Compound & Symmetry & System & Method & Remark & Result & expt. \\
\hline
Al2InB3Sb3As3 & Cm & - & r2SCAN+rVV10 & doubtful: it includes the strain energy of another functional's geometry & mixing energy relative to Al$_2$InB$_3$Sb$_6$ and Al$_2$InB$_3$As$_6$ in the Cm structure 90.07 meV atom⁻¹ & - \\
TiZrN$_2$ & R$\bar{3}$m & - & DFT-LDA & - & average DOS within approximately ±0.4 eV of the Fermi level 0.390 states/eV per atom & - \\
(11$\bar{2}$0)-oriented Al$_2$Ga$_2$Sb$_3$As surface & R3m & 10.8 Å thick & rev-vdW-DF2 & - & theoretical minimum direct energy gap 0.654 eV & - \\
Fe2O3 & R-3c & (0001) surface, 8.8 Å film & rigid-ion Morse (force field) & - & surface energy γ 3.66 J m⁻² & Fe2O3 (haematite, R-3c): mean surface energy 1.357 J/m² (surface free energy in vacuo) \\
In2Ga2SSe3 & Cm & sheet, 1 layer & PBE+rVV10L & - & theoretical minimum direct energy gap 1.821 eV & - \\
Hf$_2$Si & I4/mcm & - & DFT-LDA & - & average volume per atom 17.8 Å^3/atom & - \\
(111)-oriented Fe surface & Fm$\bar{3}$m & 9.8 Å thick & DFT-LDA & doubtful & theoretical bandgap 0.00 eV & bulk Fe (phase not stated): band gap 0 eV (a metal, no gap) \\
Pt2AuAg & C2/m & - & DFT (PBEsol) & - & lattice constant a 9.518 angstrom; unit cell dimension b 2.787 angstrom; c-axis length 4.821 angstrom; ρ 18.31 g/cm^3; mean nearest-neighbour (NN) spacing 2.783 angstrom; conventional unit cell angle β 99.76 degrees & - \\
Sn$_3$TiS$_8$ & R$\bar{3}$m & neutral interstitial Ti, vs. pure elements, 24 atoms/cell & DFT (PBEsol) & - & formation energy -2.50 eV & - \\
(110)-oriented CaH$_2$ surface & Fm$\bar{3}$m & 17.1 Å thick & DFT (PBEsol) & - & ionization potential (IP) 2.68 eV & - \\
Nb$_4$Ta$_2$CN$_2$ & C2 & - & r2SCAN meta-GGA & - & Ta–neighbour distance averaged over the 3 closest atoms 2.161 angstrom; Nb–neighbour distance averaged over the 3 closest atoms 2.174 angstrom & - \\
BaHfCCl & R3m & - & revPBE & - & average DOS within approximately ±0.4 eV of the Fermi level 0.352 states/eV per atom & - \\
Al$_3$Ga$_2$As$_2$Sb$_2$P & Cm & - & PET-OMAD-S (machine-learned potential) & - & formation energy per atom -0.26 eV per atom & - \\
(10$\bar{1}$0)-oriented AlScN$_2$ surface & R$\bar{3}$m & 5.3 Å thick & MS2 & - & ionization potential (IP) 4.48 eV & - \\
LiAsSe$_2$ & Cc & - & DFT (PBEsol) & - & formation energy per atom -0.56 eV per atom & - \\
BaSrAl7Ga & Cm & - & MACE-MPA-0 (machine-learned potential) & - & bulk modulus B$_0$ 54 GPa & - \\